Simulation summary

[hybrid DFT (HSE06)] Zn7MgSe8 in F-43m, point defect Mo_Zn, chemically ordered alloy, 4b site, 4 Se neighbors, mean bond length 2.47 Å: d_min(Mo–Se), q = +2 = 2.44 Å, Mo off-site displacement, q = +2 = 0.04 Å, d_min(Mo–Se), q = +1 = 2.49 Å, Mo off-site displacement, q = +1 = 0.11 Å, d_min(Mo–Se), q = 0 = 2.55 Å, Mo off-site displacement, q = 0 = 0.05 Å